Calculations on orthorhombic Rh2PtZnO6 in No. 65 with r²SCAN yield a net magnetic moment μ of 0.16 μ_B/atom. Calculations on monoclinic CaBrCl in No. 11 with r²SCAN+rVV10 yield an average QTAIM charge of Ca of 1.58 e, an average QTAIM charge of Br of -0.78 e and an average QTAIM charge of Cl of -0.80 e. With r²SCAN+U, we obtain for RbKCrO3 in P-1 an avg. spin mag. moment per Cr (own + induced) of 2 μB. With r²SCAN, we obtain for tetragonal AlFrH4 in No. 141 an energy above the convex hull of 0.0 meV atom⁻¹, a volumetric mass density of 3.50 g cm⁻³ and a formation energy with SOC of -0.271 eV/atom. Calculations on tetragonal PdRh6Mo in No. 123 with r²SCAN yield an ε″ (interband, 0.5 eV) of 189, an ε″ (interband, 0.75 eV) of 110, an ε″ (interband, 1 eV) of 72, an ε″ (interband, 1.25 eV) of 62, an ε″ (interband, 1.5 eV) of 58 and an ε″ (interband, 2 eV) of 39. Calculations on monoclinic PtCoTi2 in No. 10 with r²SCAN yield a mean Bader basin volume V_Bader of Ti of 9.8 Å³, a mean Bader basin volume V_Bader of Co of 16.7 Å³ and a mean Bader basin volume V_Bader of Pt of 21.4 Å³. With r²SCAN, we obtain for Y3RhPt2ZnIn2 in Amm2 an yttrium 4d occupation number per atom of 2.1, a centroid of the occupied Y 4d PDOS (EF = 0) of -2.64 eV, a rhodium 4d occupation number per atom of 8.6, a centroid of the occupied Rh 4d PDOS (EF = 0) of -2.26 eV, a platinum 5d occupation number per atom of 9.0 and a centroid of the occupied Pt 5d PDOS (EF = 0) of -3.47 eV. With r²SCAN+U, we obtain for Ba2FeZrO6 in Fm-3m a net magnetic moment μ of 0.00 μ_B/atom. With HSE, we obtain for rhombohedral CoNiLa2O6 in No. 148 a theoretical bandgap energy of 1.26 eV. Calculations on cubic BiRhTh in No. 216 with HSE yield a theoretical min. direct gap of 1.08 eV, a theoretical Eg (with SOC) of 0.89 eV and a theoretical Eg^dir (with SOC) of 0.99 eV. With r²SCAN, we obtain for trigonal InZn2As2 in No. 164 a Fermi-level density of states of 0.23 per eV per atom. With r²SCAN, we obtain for MgVB3 in Cmcm an ε″ (interband, 3 eV) of 17 and an ε″ (interband, 5 eV) of 8.6. Calculations on rhombohedral Pd2RhMo in No. 160 with r²SCAN yield a Fermi-level density of states of 0.88 per eV per atom. With r²SCAN, we obtain for orthorhombic ReHo3O7 in No. 20 a Re-site Vzz of -15.1 ×10²¹ V/m², an asymmetry parameter of the electric field gradient at Re of 0.91, an unsigned quadrupole coupling constant (QCC) of Re of 707 MHz and a highest ν_NQR(Re) of 190 MHz. Calculations on Cs4EuCl6 in R-3c with r²SCAN+rVV10 yield a saturation magnetization of 0.20 T. Calculations on orthorhombic WNb3Ta4 in No. 53 with r²SCAN yield an average QTAIM charge of Ta of 0.04 e, an average QTAIM charge of Nb of 0.26 e and an average QTAIM charge of W of -0.95 e.